First-principles data

formula; case; method; remark; G(reactant complex) − G(separated reactants) at 25 °C [kJ/mol]; transition-state Gibbs energy with respect to the separated reactants at 25 °C (Si-O bond forming, Si-H bond breaking, 4 hydrogen transfers) [kJ/mol]; relative Gibbs energy of the post-reaction complex (25 °C, separated reactants as zero) [kJ/mol]
the aqueous cleavage of the Si-H bond of SiH(SiH3)2-H (a cluster model of silicon) by water (helped by H3PO4); 3 further explicit waters, etchant at 1 mol/L, direct path with no adduct; ωB97M-V/SMD//B3LYP-D4; this method missed its lab check; 26.1; 133.8; -14.9